Simulation summary

When a neutral lead vacancy defect (site 2 of 3) in MgPb3S3Se (R3m, #160) (32-atom supercell, elemental reference states) is calculated with WC (remark: doubtful: it includes the strain energy of another functional's geometry), the formation energy is 2.2 eV.
We ran r2SCAN+D3(BJ) on a neutral tellurium-on-selenium antisite (site 2 of 3) in Ga8S4Se3Te (Pm, #6) (32-atom supercell, elemental reference states) and found that its formation energy is 0.7 eV.